First-principles data

| Formula | Space group | Case | Method | Remark | Result |
|---|---|---|---|---|---|
| ScV4Al8 | I4/mmm, No. 139 | neutral vacant vanadium site, 26-site supercell | r2SCAN+rVV10 | - | density of states within about 0.4 eV of the Fermi level 0.688 states/eV per atom |
| ordered AlP0.2Sb0.8(100) slab | I-4, No. 82 | 19.0 Å slab | HSE06 | - | ionization energy 4.99 eV |
| V7Rh | Im-3m | Pt substituting for Rh, 1 in 4 | r2SCAN+rVV10 | - | substitution energy -0.48 eV |
| Mg3CdZn2S6 | Cm, No. 8 | bismuth-on-magnesium substitution (site 1 of 3), 1 of 9 replaced | rMS-RPBEl | doubtful: it includes the strain energy of another functional's geometry | substitution energy 4.20 eV |